Simulation summary

amorphous indium gallium zinc oxide with an atomic ratio of In:Ga:Zn = 2:3:1, O atom (bonded to 3 In and 1 Ga; to 2 In and 1 Ga without the defect; 3.54 Å from the defect) at an O vacancy (charge +2; the missing O was bonded to 2 In, 1 Ga and 1 Zn; nearest metals In at 2.3 Å, In at 2.6 Å, Zn at 2.7 Å, Ga at 2.7 Å and In at 3.4 Å) | r²SCAN (remark: not checked against measurements; a learned potential made the glass; without the cell's charged background, about 0.2 eV higher per unit of positive charge; with the core hole its sign may differ) | initial-state O 1s binding-energy shift (relative to its element's mean in the defect-free film): 0.59 eV | initial-state O 1s binding-energy shift (relative to the same atom without the defect): 0.23 eV
Sc(Me-amd)Cp2 adsorbed on Al/Sc-terminated Al3Sc(111) precovered with 2.5 CH3CH(CH2)CH3 per nm², 2.03 nm² cell, Me-amd: N,N'-dimethylacetamidinate | optB88-vdW//rev-vdW-DF2 (remark: the same calculation in rev-vdW-DF2 missed its lab check on clean surfaces) | adsorption energy (negative if bound): -1.64 eV | change in adsorption energy from the clean surface (positive if weaker): -0.33 eV
bare (0001)-oriented cobalt surface, ordered monolayer of the alcohol C10H5F17O (R-OH → RO* + ½ H2, R = 1H,1H,2H,2H-perfluorodecyl), 2.72 molecules/nm², 1 per cell | rev-vdW-DF2 (remark: this kind of calculation missed its lab check; such changes were mostly too negative) | change in work function on coating: -0.75 eV
In occupying a lattice site of Si with additional H near the interface between a film of Si3N4 and its Si(001) substrate, z = 3.9 Å into Si, with z = 0 at interface 1 | HSE06 (remark: one site in one model) | net spin moment (charge state 0): 0.00 μB
clean Si(100)-p(2×2) asymmetric-dimer surface after addition of 10.2 Cl/nm², one impact of a neutral 35 eV Ar atom, incident at 0° to the surface normal, trajectory 1.55 Å and 1.81 Å from two Cl atoms at 0.7 Å and 1.9 Å below the top respectively, 0 K slab, depth zero at the host's highest atom and increasing inward | r²SCAN molecular dynamics (remark: one trajectory, not a mean) | depth of the projectile (at 1 fs): -2.65 Å | depth of the projectile (at 6 fs): -2.00 Å | depth of the projectile (at 11 fs): -1.35 Å | depth of the projectile (at 16.1 fs): -0.71 Å | depth of the projectile (at 21.5 fs): -0.07 Å | depth of the projectile (at 27.4 fs): 0.56 Å
tetragonal PbTiO3, Ag_Pb center | r²SCAN with HSE06 band edges + a polaron self-interaction correction (remark: a charge may not be stable; such peaks were too low in GaN; this method missed its lab check on levels) | emission peak if radiative (electron capture at charge 0): 1.05 eV
H interstitial near where pseudomorphic In0.5Ga0.5As meets the (001) face of InP, 1.1 Å deep on the InP side of interface 1, q = +1 bonds to 1 P, q = -1 bonds to 2 In | r²SCAN (remark: one site in one model; one charge is only metastable; its depth differs with its charge; the same calculation in HSE06 missed its lab check) | transition level above valence band of In0.5Ga0.5As (+1/0): 0.84 eV | transition level above valence band of In0.5Ga0.5As (+1/-1): 0.56 eV
the aqueous cleavage of the Ga-As bond of Ga(OH)2(H2O)-AsH2 (a cluster model of GaAs) by H3PO4, 6 further explicit waters, etchant at 1 mol/L, a path on which the metal first binds the new group | ωB97M-V/C-PCM//B3LYP-D4 (remark: this method missed its lab check; includes the metal's uptake of water; the metal may hold too few waters) | Gibbs energy of the reactant complex relative to the separated reactants (25 °C): -14.9 kJ/mol | Gibbs energy of the first transition state relative to the separated reactants (Ga-O forms, 25 °C): 8.9 kJ/mol | Gibbs energy of the first intermediate relative to the separated reactants (with the bond whole and a new group other than water on the metal, 25 °C): -37.4 kJ/mol | Gibbs energy of the second transition state relative to the separated reactants (H transfer, 25 °C): 56.9 kJ/mol | Gibbs energy of the second intermediate relative to the separated reactants (with the bond whole and a new group other than water on the metal, 25 °C): 3.7 kJ/mol | Gibbs energy of the product complex relative to the separated reactants (25 °C): -19.5 kJ/mol
amorphous InZnO_x (In/Zn = 2/1), In atom (bonded to 5 O; 3.83 Å from the defect) at an O vacancy holding one H (charge +1; as H on metal; the missing O was bonded to 3 In; nearest metals In at 1.7 Å, In at 2.0 Å, In at 3.3 Å, Zn at 3.5 Å and In at 3.6 Å) | r²SCAN (remark: not checked against measurements; a learned potential made the glass; includes a lasting rearrangement of the glass; without the cell's charged background, about 0.2 eV higher per unit of positive charge; with the core hole its sign may differ) | initial-state In 1s binding-energy shift (relative to its element's mean in the defect-free film): 0.22 eV | initial-state In 1s binding-energy shift (relative to the same atom without the defect): -0.07 eV
perovskite BaTiO3 with 3 Ba replaced by Nd and 3 Ti by Al in a supercell of 8 formula units, single SQS, zero stress, space group P1, pseudocubic axes with a ≤ b ≤ c | LDA (remark: not checked against measurements; the cell is polar, so this may be a frozen ferroelectric's response; includes local shifts around the defects) | ionic polarization from formal charges: 6.4 μC/cm²
AlN, v_N–B_Al, charge +2, spin 1/2, about Cs symmetry, nucleus: Al with 3 N at 1.84 to 1.85 Å, with the most spin, mean of 2 alike | HSE06 (remark: the isotropic part lacks core polarization) | isotropic ²⁷Al hyperfine coupling a: 97.9 MHz | axial ²⁷Al hyperfine coupling b (A∥ = a + 2b): 16.3 MHz
perovskite CaTiO3 with 6 Ca replaced by Nd and 6 Ti by Al in a supercell of 8 formula units, one special quasirandom structure relaxed to zero stress, space group Pm, pseudocubic a ≤ b ≤ c | PBEsol (remark: not checked against measurements) | lattice constant a: 3.765 Å | lattice constant b: 3.769 Å | lattice constant c: 3.777 Å | volume per formula unit: 53.59 Å³ | mean bond angle at the anions that join octahedra: 160.3 degrees
(100)-oriented Si0.5Ge0.5 (2×1 reconstruction, starting termination of one H per dimer atom, subsequent HF uptake of 2.4 nm⁻²), recoil ejection of H from the surface, H recoil perpendicular to and away from the surface, site 1.66 Å below the outermost atom, 1 H–Ge surface bond, cell area 1.22 nm², 0 K | r²SCAN molecular dynamics (remark: not checked against measurements; from the kinematics of one elastic head-on hit from behind, so not a sputtering threshold) | minimum He ion energy to give the threshold recoil: 5.07 eV | minimum Ne ion energy to give the threshold recoil: 18.0 eV | minimum Ar ion energy to give the threshold recoil: 34.0 eV | minimum Kr ion energy to give the threshold recoil: 69.4 eV | minimum Xe ion energy to give the threshold recoil: 108 eV | minimum electron energy to give the threshold recoil: 1.50 keV
Co(CO)* on Al/Co-terminated CoAl(110) precovered with 13.2 Al*/nm², slab area 0.91 × 10⁻¹⁴ cm² per cell | optB88-vdW//rev-vdW-DF2 (remark: the same calculation in rev-vdW-DF2 missed its lab check on clean surfaces) | formation energy (against Co(s), CH4(g), H2O(g) and H2(g)): -0.37 eV | change in adsorption energy from the clean surface (positive if weaker): -2.21 eV
ZnO, Bi_Zn center, total spin moment of 0 μB in the +3 charge state and 1 μB in the +2 charge state | HSE06 (remark: such energies were too low in their lab check) | vertical emission energy if radiative (electron capture at charge +3): 1.29 eV | vertical photoionization energy (hole release from charge +3): 1.25 eV
amorphous GaZnO_x (Ga/Zn = 2/1), Ga atom (neighbours O at 1.81, 1.82, 1.82 and 1.85 Å; nearest metal Zn at 3.14 Å), pristine, quenched model 5 | HSE06 ΔSCF on r²SCAN geometries (remark: not checked against measurements; a learned potential made the glass) | core-level Ga 2p binding-energy shift (relative to its element's mean in the defect-free film): -0.27 eV